Computed values

the gas-phase dissociation Sb(SMe)3 → Sb(SMe)2 + SMe / B2GP-PLYP-D3(BJ)//ωB97X-D3(BJ) (remark: not checked against measurements) / bond dissociation energy at 0 K 2.45 eV
gas-phase dissociation VPhCl3 → VPhCl2 + Cl / B2GP-PLYP-D3(BJ)//ωB97X-D3(BJ) (remark: not checked against measurements) / bond dissociation energy at 0 K 3.66 eV
gas-phase dissociation BCl2(NHtBu) → BCl(NHtBu) + Cl / CCSD(T)//ωB97X-D3(BJ) (remark: not checked against measurements) / bond dissociation energy at 0 K 5.09 eV
gas-phase dissociation As(NEtMe)2(OH) → As(NEtMe)2 + OH / r2SCAN-D4//ωB97X-D3(BJ) (remark: not checked against measurements) / bond dissociation energy at 0 K 3.52 eV
the gas-phase dissociation SeCl(NEt2) → SeCl + NEt2 / ωB97M-V//ωB97X-D3(BJ) (remark: not checked against measurements) / bond dissociation energy at 0 K 2.27 eV
the gas-phase dissociation NbCl5(py) → NbCl4(py) + Cl, py: pyridine / r2SCAN-D4//ωB97X-D3(BJ) (remark: not checked against measurements) / bond dissociation energy at 0 K 3.19 eV
gas-phase dissociation BPhCl2 → BPhCl + Cl / CCSD(T)//ωB97X-D3(BJ) (remark: not checked against measurements) / bond dissociation energy at 0 K 5.21 eV
gas-phase dissociation ScCp2(SH) → ScCp2 + SH / PBE0-D3(BJ)//ωB97X-D3(BJ) (remark: not checked against measurements) / bond dissociation energy at 0 K 3.78 eV
the gas-phase dissociation Ni(CO)(PMe3) → Ni(CO) + PMe3 / CCSD(T)//ωB97X-D3(BJ) (remark: not checked against measurements; some of this molecule's thresholds have a large triples correction) / bond dissociation energy at 0 K 2.05 eV
gas-phase dissociation IrCp(vtms)(CO) → IrCp(vtms) + CO, vtms: vinyltrimethylsilane / PBE0-D3(BJ)//ωB97X-D3(BJ) (remark: not checked against measurements) / bond dissociation energy at 0 K 2.37 eV
the gas-phase dissociation SbMe2(OiPr) → SbMe(OiPr) + CH3 / r2SCAN-D4//ωB97X-D3(BJ) (remark: not checked against measurements) / bond dissociation energy at 0 K 2.28 eV
gas-phase dissociation BMe3(SMe2) → BMe2(SMe2) + CH3 / r2SCAN-D4//ωB97X-D3(BJ) (remark: not checked against measurements) / bond dissociation energy at 0 K 3.35 eV
gas-phase dissociation GeCl2(SMe2) → GeCl2 + Me2S / CCSD(T)//ωB97X-D3(BJ) (remark: not checked against measurements) / bond dissociation energy at 0 K 0.78 eV
gas-phase dissociation GeMe2(NMe2) → GeMe2 + NMe2 / CCSD(T)//ωB97X-D3(BJ) (remark: not checked against measurements; a structure keeps a stray imaginary mode) / bond dissociation energy at 0 K 2.09 eV
gas-phase dissociation ScEt2(NH2) → ScEt2 + NH2 / CCSD(T)//ωB97X-D3(BJ) (remark: not checked against measurements) / bond dissociation energy at 0 K 4.60 eV
gas-phase dissociation MgCp(NHtBu) → Mg(NHtBu) + Cp / ωB97M-V//ωB97X-D3(BJ) (remark: not checked against measurements) / bond dissociation energy at 0 K 3.68 eV